First-principles data

Task: estimate the r²SCAN result for KMgNiO6I(11-20) surface (No. 149) (5.2 Å film).
Answer: mean distance to the closest neighbouring atom 1.956 Å, distance between the top and bottom atomic planes of the slab 3.778 Å and separation of the closest pair of atoms 1.752 Å

Task: estimate the r²SCAN result for ordered Ga0.8Al0.2Sb(100) surface (No. 44) (8.7 Å film).
Answer: mean distance to the closest neighbouring atom 2.646 Å, distance between the top and bottom atomic planes of the slab 7.143 Å and separation of the closest pair of atoms 2.630 Å

Q: What does PBE+D3(BJ) give for an ultrathin sheet of TaSe2 (tantalum diselenide) (No. 194) (1 layer)?
A: The mean distance to the closest neighbouring atom is 2.601 Å, the thickness excluding van der Waals radii is 3.365 Å and the a is 3.435 Å.

Task: estimate the r²SCAN result for the (110) surface of Al2PAs (Pmn21) (3.4 Å film).
Answer: mean distance to the closest neighbouring atom 2.310 Å, distance between the top and bottom atomic planes of the slab 1.818 Å and separation of the closest pair of atoms 2.282 Å

Q: What does PBEsol give for Zr2TaC3(001) surface (No. 139) (6.9 Å film)?
A: The mean distance to the closest neighbouring atom is 2.216 Å, the distance between the top and bottom atomic planes of the slab is 4.481 Å and the separation of the closest pair of atoms is 2.191 Å.

Task: estimate the PBE+D3(BJ) result for a sheet of NbSTe (R3m) (4 layers).
Answer: mean distance to the closest neighbouring atom 2.572 Å, thickness excluding van der Waals radii 22.48 Å and mean interlayer d-spacing 6.364 Å

Q: What does r²SCAN give for Na2ZnHfO4(010) surface (No. 12) (7.8 Å film)?
A: The mean distance to the closest neighbouring atom is 2.076 Å, the distance between the top and bottom atomic planes of the slab is 6.699 Å and the separation of the closest pair of atoms is 1.948 Å.

Task: estimate the PBEsol result for ordered In0.8Ga0.2Sb(100) surface (No. 44) (4.6 Å film).
Answer: mean distance to the closest neighbouring atom 2.714 Å, distance between the top and bottom atomic planes of the slab 3.047 Å and separation of the closest pair of atoms 2.605 Å

Q: What does PBEsol give for HfTiAg(100) surface (No. 107) (7.7 Å film)?
A: The mean distance to the closest neighbouring atom is 2.793 Å, the distance between the top and bottom atomic planes of the slab is 6.131 Å and the separation of the closest pair of atoms is 2.752 Å.

Task: estimate the PBE result for the (010) face of HfSiO4 (hafnium silicate) (No. 65) (13.1 Å film).
Answer: mean distance to the closest neighbouring atom 1.859 Å, distance between the top and bottom atomic planes of the slab 12.45 Å and separation of the closest pair of atoms 1.751 Å

Q: What does PBEsol give for Cs2TiCl3Br3(11-20) surface (No. 160) (11.1 Å film)?
A: The mean distance to the closest neighbouring atom is 2.660 Å, the distance between the top and bottom atomic planes of the slab is 10.92 Å and the separation of the closest pair of atoms is 2.287 Å.

Task: estimate the PBE result for the (10-10) face of TlSe (thallium monoselenide) (No. 194) (17.9 Å film).
Answer: mean distance to the closest neighbouring atom 2.937 Å, distance between the top and bottom atomic planes of the slab 15.07 Å and separation of the closest pair of atoms 2.871 Å

Q: What does r²SCAN give for Rh3Al(0001) surface (No. 194) (6.5 Å film)?
A: The mean distance to the closest neighbouring atom is 2.622 Å, the distance between the top and bottom atomic planes of the slab is 4.252 Å and the separation of the closest pair of atoms is 2.616 Å.

Task: estimate the PBE result for ordered Mg0.6Zn0.4O(100) surface (No. 12) (8.7 Å film).
Answer: mean distance to the closest neighbouring atom 2.000 Å, distance between the top and bottom atomic planes of the slab 7.683 Å and separation of the closest pair of atoms 1.906 Å

Task: estimate the PBE result for ordered Zr0.8Ti0.2C(100) surface (No. 12) (4.7 Å film).
Answer: mean distance to the closest neighbouring atom 2.132 Å, distance between the top and bottom atomic planes of the slab 3.349 Å and separation of the closest pair of atoms 2.069 Å

Task: estimate the PBEsol result for NiCu5(010) surface (No. 12) (7.5 Å film).
Answer: mean distance to the closest neighbouring atom 2.451 Å, distance between the top and bottom atomic planes of the slab 6.145 Å and separation of the closest pair of atoms 2.446 Å